transition-state theory on optB88-vdW//r²SCAN+rVV10 (no better than guessing on published processes) gives the initial uptake of (2,4-dimethylpentadienyl)(ethylcyclopentadienyl)ruthenium with no inhibitor on bare Ru(0001) versus AlN(0001), with NH2 on three in four of the top Al atoms and NH3 on the rest (precursor at 10 Pa) (remark: r2SCAN+rVV10 missed its lab check on sticking probabilities; first steps on ideal surfaces, not a film's selectivity; this approach missed its lab check on selectivity; uptake on AlN may be too high; uptake on Ru(0001) may be too high) an orders of magnitude by which uptake on Ru(0001) is faster than on AlN at 150 °C of 25.0, an orders of magnitude by which uptake on Ru(0001) is faster than on AlN at 250 °C of 21.2 and an orders of magnitude by which uptake on Ru(0001) is faster than on AlN at 350 °C of 18.6.